Calculated properties

According to r2SCAN, Mg₈Pt₂Au [#71] has a CIELAB lightness L* of 81, a CIELAB a* (+ red, − green) of 11, a b* of -1 and a metric chroma C*_ab of 11. At the r²SCAN+rVV10 level, Ag2SbTe2 [Pm] shows a density of states at the Fermi level with spin-orbit coupling of 0.25 per eV per atom. At the r2SCAN level, InSbO₄ [#14] shows an elastic constant C46 of 8.1 GPa. According to r2SCAN, Sc₈Ru₂In [#44] has an average QTAIM atomic volume of Sc of 13.8 Å3, an average QTAIM atomic volume of Ru of 41.6 Å3 and an average QTAIM atomic volume of In of 41.2 Å3. According to r²SCAN + spin-orbit coupling, TlPtF₆ [#148] has a spin-splitting energy ΔE (VB) of 0.00 meV, a valence-band spin-splitting coefficient α of 0.00 eV Å, a conduction-electron spin splitting of 0.00 meV and a conduction band spin splitting parameter α_c of 0.00 eV Å. According to r2SCAN, ScCuIn₂ [#139] has a number of 5p electrons per indium atom in filled states of 2.3 and an indium 5p band centre (filled states only, Fermi level at zero) of -3.23 eV. At the r²SCAN+rVV10 level, Sr4GeSe5 [I4] shows a heat of formation of -1.91 eV per atom. At the r2SCAN level, ZrCu [Pm-3m] shows an unscreened free-electron (Drude) plasma energy of 4.61 eV, a lowest plasmon frequency of 13.94 eV, a plasmonic figure of merit −ε′/ε″ at 633 nm of 0.20, a solar absorptivity of the opaque material of 42 %, a T_vis of a 10 nm film of 33 % and an average interband contribution to Im(ε) in the 800–2500 nm range of 37. According to r2SCAN, VWRu [#129] has a cell volume per atom of 14.3 A^3/atom. At the r²SCAN+rVV10 level, TlSrPO₄ [#11] shows a Bader partial charge averaged over Tl sites of 0.80 e, a Bader partial charge averaged over Sr sites of 1.66 e, a Bader partial charge averaged over P sites of 3.83 e and a Bader partial charge averaged over O sites of -1.57 e. At the r2SCAN level, MgCuAs₂ [#69] shows a number of 3d electrons per copper atom in filled states of 9.8, a copper 3d band centre (filled states only, Fermi level at zero) of -3.16 eV, a number of 4s electrons per arsenic atom in filled states of 1.8, an arsenic 4s band centre (filled states only, Fermi level at zero) of -10.90 eV, a number of 4p electrons per arsenic atom in filled states of 4.0 and an arsenic 4p band centre (filled states only, Fermi level at zero) of -3.34 eV. According to r2SCAN, ScHfNiRu [#216] has an Im ε_inter at ħω = 0.5 eV of 38, an Im ε_inter at ħω = 0.75 eV of 43, an Im ε_inter at ħω = 1 eV of 32, an Im ε_inter at ħω = 1.25 eV of 20, an Im ε_inter at ħω = 1.5 eV of 15 and an Im ε_inter at ħω = 2 eV of 13. At the r2SCAN level, NbMnRuSi [#216] shows an elastic constant C11 of 451 GPa, an elastic constant C12 of 168 GPa and an elastic constant C44 of 114 GPa. At the r2SCAN level, Zr₂Pd₉Ge [#123] shows a number of 4p electrons per germanium atom in filled states of 2.6 and a germanium 4p band centre (filled states only, Fermi level at zero) of -4.56 eV. At the r2SCAN level, Cu₂AgZn₂Al₂ [#12] shows a number of 3p electrons per aluminum atom in filled states of 2.9 and an aluminum 3p band centre (filled states only, Fermi level at zero) of -4.31 eV. At the r2SCAN level, Ag6ZnAl5 [C2/m] shows an Im ε_inter at ħω = 0.5 eV of 76, an Im ε_inter at ħω = 0.75 eV of 58, an Im ε_inter at ħω = 1 eV of 40, an Im ε_inter at ħω = 1.25 eV of 30, an Im ε_inter at ħω = 1.5 eV of 22 and an Im ε_inter at ħω = 2 eV of 19.